Simulation summary

crystal  case  functional  N_α − N_β on the first reactant fragment
product complex of the gas-phase ligand exchange Cu(dmap)2 + Zn(C2H5)2 → Cu(C2H5)(dmap) + Zn(C2H5)(dmap)  doublet; dmap: 1-dimethylamino-2-propoxide  ωB97X-D3(BJ)  0.77